First-principles data

crystal, space group, system, functional, remark, smallest-magnitude principal value of the ¹¹B hyperfine tensor [MHz], principal ¹¹B hyperfine coupling constant with the second-largest absolute value [MHz], ¹¹B hyperfine tensor eigenvalue of largest magnitude [MHz], core polarisation term of the ¹¹B isotropic HFCC [MHz]
wurtzite AlN, P63mc, "Li-for-Al substitution complexed with a B-for-Al substitution, charge -1, spin 1/2, about C1 symmetry, nucleus: B with 4 N at 1.60 to 1.67 Å, part of the defect, 1.6 Å from the atom with the most spin", HSE06 hybrid DFT, in a test radical the isotropic part was over 25% off the all-electron value, -17.7, -24.7, -25.9, 2.06
BN, F-43m, "Mg-for-B substitution, charge +1, spin 1, about C3v symmetry, nucleus: B with 4 N at 1.56 to 1.57 Å, 2.77 Å from the atom with the most spin, mean of 3 alike", HSE06 hybrid DFT, probably depends on the cell's size; in a test radical the isotropic part was over 25% off the all-electron value, -1.79, -2.36, -2.67, 0.18
hafnon (HfSiO4), -, "B-for-Si substitution complexed with a B-for-Si substitution, charge -1, spin 1/2, about C1 symmetry, nucleus: B with 4 O at 1.44 to 1.63 Å, part of the defect, 1.63 Å from the atom with the most spin", HSE06 hybrid DFT, this charge is never the stable one; in a test radical the isotropic part was over 25% off the all-electron value, -7.42, -15.5, -16.3, 1.55